r2SCAN+rVV10 predicts that tetragonal BaAg2As2 in I4/mmm has a net magnetic moment of 0.00 μB/atom.
r²SCAN predicts that Ba2BiNbO6 in R-3 has a mass that the first step gives off as O2 of 1.2 %.
HSEsol predicts that olivine-type Ca2SiSe4 has a formation energy of -1.51 eV/atom.
r²SCAN predicts that rhombohedral YGa2Ge2 in R-3m has a formation energy of -0.43 eV/atom.
r²SCAN predicts that tetragonal KBC5 in I-4m2 has a density of 3.53 g/cm³ and a cohesive energy of 5.78 eV/atom.
r2SCAN+rVV10 predicts that monoclinic Ba3Zr3O6N2 in C2/m has a density of 6.20 g/cm³ and a cohesive energy of 6.72 eV/atom.
r²SCAN gives hexagonal Hf3Co2RhSn3 in P-62m a shear modulus of 73 GPa and a Young's modulus of 189 GPa.
r²SCAN predicts that NaNbO3 (phase Q) has a density of 4.58 g/cm³, an energy above competing phases of -49 meV/atom and a cohesive energy of 5.95 eV/atom. As measured, NaNbO3 (natroniobite) has a density of 4.4 g/cm³ (natural mineral).
HSEsol predicts that Al2BAs3 in Cc has a formation energy of -0.33 eV/atom.
GGA-PBE gives monoclinic YTaO3(TeO3) in P2_1/m a volume of 17.2 Å³/atom.
r2SCAN+rVV10 predicts that monoclinic Ti2N2ICl in P2/c has a theoretical band gap of a free layer of 0.90 eV.
GGA-PBE predicts that V2Pt in P4/nmm has a formation energy of -0.14 eV/atom.